DFT results

At the DFT (PBE) level, wurtzite AlN (P63mc) (+1.6% uniaxial strain along [0001]) shows a lowest Γ-point phonon frequency excluding acoustic modes (imaginary reported as negative) of 231.5 cm^-1.

At the MACE-MPA-0 (machine-learned potential) level, BaSeTe (Cc) shows a lowest Γ-point phonon frequency excluding acoustic modes (imaginary reported as negative) of 29.98 cm^-1.

At the DFT (PBE) level, ordered Ta0.5Nb0.5P (Imm2, no. 44) shows a lowest Γ-point phonon frequency excluding acoustic modes (imaginary reported as negative) of 157.3 cm^-1.

At the MACE-MPA-0 (machine-learned potential) level, ZrHfNO (R3m, no. 160) shows a lowest Γ-point phonon frequency excluding acoustic modes (imaginary reported as negative) of 106.7 cm^-1.

According to SevenNet-l3i5 (machine-learned potential), Al2InAs3 (P3m1, no. 156) (ε_[0001] = +2.4%, uniaxial) has a lowest Γ-point phonon frequency excluding acoustic modes (imaginary reported as negative) of 52.32 cm^-1.

Measurements on unstrained BN (4-coordinated) find a refractive index of 2.117 (at 589 nm). Measurements on unstrained BN (phase not stated) find an electronic permittivity of 4.5. At the DFT (PBEsol) level, wurtzite BN (+0.5% isotropic strain within the (10-10) plane) shows a lowest Γ-point phonon frequency excluding acoustic modes (imaginary reported as negative) of 467.3 cm^-1, a relative permittivity εr (electronic contribution, averaged over directions) of 4.645 and a n_avg (long-wavelength limit, mean over directions) of 2.155.

In the lab, BaCl2 (Pnma) shows a refractive index of 1.736 (α). At the DFT (r2SCAN) level, cotunnite-type BaCl2 shows a lowest Γ-point phonon frequency excluding acoustic modes (imaginary reported as negative) of 35.23 cm^-1, a relative permittivity εr (electronic contribution, averaged over directions) of 3.057 and a n_avg (long-wavelength limit, mean over directions) of 1.748.

At the PET-OMat-S (machine-learned potential) level, Pd8CoFe3 (P2/m, no. 10) shows a lowest Γ-point phonon frequency excluding acoustic modes (imaginary reported as negative) of 67.24 cm^-1.

At the DFT (PBEsol) level, L12 PtFe3 (Pm-3m, no. 221) shows a lowest Γ-point phonon frequency excluding acoustic modes (imaginary reported as negative) of 138.6 cm^-1.

At the PET-MAD-S 1.6 (machine-learned potential) level, PbSi5N8 (I-4, no. 82) shows a lowest Γ-point phonon frequency excluding acoustic modes (imaginary reported as negative) of 124.1 cm^-1.

At the PET-OMat-S (machine-learned potential) level, Ga3In4P6As (R3m, no. 160) shows a lowest Γ-point phonon frequency excluding acoustic modes (imaginary reported as negative) of 31.40 cm^-1.

At the DFT (LDA) level, CdO (F-43m) (+2% biaxial strain in the (110) plane, other dimensions held) shows a lowest Γ-point phonon frequency excluding acoustic modes (imaginary reported as negative) of 322.1 cm^-1.